The point defect V_Ba⁰ in Ba2SrTi3O9 (Pmm2, #25) (periodic cell with 30 atoms) was studied in r2SCAN (remark: doubtful), where its total spin moment per cell equals 2 μB. The (001) surface plane of γ-stannous fluoride (12.4 Å thick film) was studied in SevenNet-l3i5 (machine-learned potential), where its surface formation energy equals 0.06 J m⁻². Within LAK, the point defect In_Si in 3C-silicon carbide (1-in-16 replacement) (remark: doubtful: it includes the strain energy of another functional's geometry) is found to have a substitution energy E_sub of 4.52 eV. The (100) surface plane of calcium copper oxychloride (I4/mmm, #139) (3.8 Å thick film) was studied in MACE-MPA-0 (machine-learned potential), where its surface formation energy equals 0.56 J m⁻². Within r2SCAN, the (11-20) surface plane of Al2NP (P3m1, #156) (8.7 Å thick film) is found to have a conduction band minimum below the vacuum level of 3.69 eV. AlGa2N3 (Cmc21, #36) was studied in MACE-MPA-0 (machine-learned potential), where its shear sound speed (polycrystalline) equals 4.507 km/s and its elastic-constant Debye temperature TD equals 661.9 K. Within r2SCAN, the point defect As_Sb⁰ in Ga6P3Sb2As (P1, #1) (periodic cell with 48 atoms) is found to have a mean radial displacement of the defect's first coordination shell (positive outward) of -0.131 Å and a maximum change in position of a host atom of 0.138 Å. The (10-10) surface of δ-AuSn (P63/mmc) (7.5 Å film) was studied in PBE+D3(BJ), where its average DOS within approximately ±0.2 eV of the Fermi level equals 0.583 states/eV per atom. Within PBE, the point defect Al_As⁰ (next to 5 Al and 1 Ga) in GaAl3As4 (P2/m, #10) (32-site supercell, all Δμ = 0 relative to the elemental phases) is found to have a ΔEf of 1.18 eV. Ru4CoNiAl6 (Cmmm) was studied in PBEsol, where its unit-cell edge length a equals 4.115 Å, its cell length b equals 12.36 Å, its c lattice constant equals 5.987 Å, its mass density equals 7.461 g/cm³, its average distance from each atom to its closest neighbor equals 2.518 Å and its shortest interatomic distance equals 2.494 Å. Within mBJ, CaCdBi4O12 (Pm, #6) is found to have an electron band mass of 0.69 mₑ. MgCdSSe (P3m1) was studied in HSE06@PBE, where its theoretical max. energy gap near EF equals 2.654 eV and its theoretical occupied-unoccupied gap equals 2.654 eV. Within PBE+D3, the point defect Ga_Se⁰ (site 1 of 2) in γ-gallium selenide (R3m, #160) (52-atom supercell, Se-rich conditions) (remark: doubtful: it includes the strain energy of another functional's geometry) is found to have a ΔEf of 4.16 eV. The (11-20) surface of CdCuSe2 (R3m) (8.0 Å film) was studied in PBE (remark: doubtful: it includes the strain energy of another functional's geometry), where its surface formation energy equals 0.24 J m⁻². A freestanding sheet of HfSeTe (P3m1, #156) (thickness of 2 layers) was studied in PBE+D3(BJ), where its average DOS within approximately ±0.2 eV of the Fermi level equals 0.221 states/eV per atom. The point defect H_i⁰ in rock-salt zirconium nitride (32-atom supercell, Zr-rich conditions) was studied in PBEsol, where its ΔEf equals 1.32 eV. Within PBEsol, the (11-20) surface of ZrMoP2 (P-6m2) (6.6 Å film) is found to have an average distance from each atom to its closest neighbor of 2.429 Å, a height difference between the highest and lowest nuclei in the film of 4.897 Å and a shortest interatomic distance of 2.357 Å. Within PBEsol, the point defect Li_i⁰ in SnSiO4 (Cmmm, #65) (periodic cell with 24 atoms) is found to have a maximum change in position of a host atom of 0.207 Å. K2PdH4 (I4/mmm, #139) was studied in PBEsol, where its average DOS within approximately ±0.4 eV of the Fermi level equals 0.193 states/eV per atom. Within PBE, the point defect V_Zr⁰ in Co2ZrSi2 (Fmmm, #69) (biaxial ε∥ = -1%, (110) plane in the ordered lattice's basis, cell size 25 atoms, μi at pure-element values) is found to have a ΔEf of 4.17 eV. Within PBE, B2CTe (R3m, #160) is found to have an average DOS within approximately ±0.4 eV of the Fermi level of 0.211 states/eV per atom. ZrPtSi2 (Pmn21, #31) was studied in PBEsol, where its ΔEf equals -0.80 eV atom⁻¹. Sn5Si3 (P-43m, #215) was studied in LDA, where its cell volume per atom equals 27.5 Å^3/atom. The (11-20) surface plane of AgAuCuSn (P3m1, #156) (4.2 Å thick film) was studied in PBEsol (remark: doubtful: the k-mesh, or the interpolation on it, may be too coarse), where its average DOS within approximately ±0.2 eV of the Fermi level equals 0.349 states/eV per atom.